DFT results

NiGaF6 (space group P-1) by r²SCANh => theoretical E_g^dir 2.23 eV, crystallographic density D_x 4.60 g/cm^3
rhombohedral AlRh(BO3)2 (space group R-3) by hybrid DFT (HSE06) => theoretical E_g^dir 4.28 eV
CsLiBr2 (space group P4/nmm) by r²SCAN+rVV10 => theoretical E_g^dir 5.27 eV
orthorhombic Lu2AgNbO6 (space group Pnnm) by hybrid DFT (HSE06) => theoretical E_g^dir 3.97 eV
BaAlBO4 (space group P21/c) by DFT (r2SCAN) => theoretical E_g^dir 4.66 eV
tetragonal AgCd2InSe4 (space group I-4) by hybrid DFT (HSE06) => theoretical E_g^dir 1.15 eV
orthorhombic MnSnCl4 (space group Fdd2) by r²SCAN+U => theoretical E_g^dir 3.54 eV
Ra2BaPoO6 (space group Fm-3m) by hybrid DFT (HSE06) => theoretical E_g^dir 3.69 eV